DFT results

Crystal & Symmetry & Case & Functional & Result \\
\hline
ordered Ge0.75Si0.25 & P3m1, no. 156 & +6.75% shear, axes [0001] and [11-20] & DFT (PBEsol) & strain-induced change in total energy 12.55 meV/atom; shearing stress (τ) 2.702 GPa \\
ZrSe2 & - & sheet, +6% uniaxial strain in its plane, at right angles to a shortest lattice vector & GFN1-xTB (tight binding) & strain-induced change in total energy 20.22 meV/atom; in-plane uniaxial stress (+ tensile, − compressive) 2.417 N/m \\
monoclinic BaBiO3 & C2/m & +1% uniaxial strain along [010], other dimensions held & r2SCAN meta-GGA & strain-induced change in total energy 0.966 meV/atom; uniaxial normal stress (compression negative) 1.871 GPa \\
Li2TaNbO6 & R-3 & +1.12% shear strain between [11-20] and [1-100] & DFT (PBE) & strain-induced change in total energy 0.455 meV/atom; shearing stress (τ) 1.199 GPa \\
InAlCO & P3m1, no. 156 & -2.4% equibiaxial strain in (0001) & PET-OMAD-S (machine-learned potential) & strain-induced change in total energy 12.88 meV/atom; direction-averaged in-plane stress σip (positive for tension) -6.620 GPa \\
rhombohedral germanium monotelluride & - & uniaxial strain ε = -1.2% along [0001] & DFT (PBEsol) & strain-induced change in total energy 0.625 meV/atom; uniaxial normal stress (compression negative) -0.589 GPa \\
zincblende aluminium phosphide & F-43m, no. 216 & -2% equibiaxial strain in (001) & r2SCAN meta-GGA & strain-induced change in total energy 7.458 meV/atom; direction-averaged in-plane stress σip (positive for tension) -2.963 GPa \\
Fe3Co2Ni7 & Amm2 & +2% uniaxial strain along [001] & MACE-MPA-0 (machine-learned potential) & strain-induced change in total energy 3.323 meV/atom; uniaxial normal stress (compression negative) 4.611 GPa \\